Simulation summary

crystal; symmetry; case; functional; magnetization M [μB per atom]
monoclinic CoC₄N₂H₈O₄; C2/m; -; rVV10; 0.2
MnCo5Ga2; I4/mmm; (100) surface, 10.0 Å film; GAM; 1.3
triclinic Lu₅ScIrO₁₂; P1; -; r²SCAN; 0.2
rhombohedral PdNiF₆(112̄0) surface; R3̄; 12.3 Å film; r2SCAN+rVV10; 0.2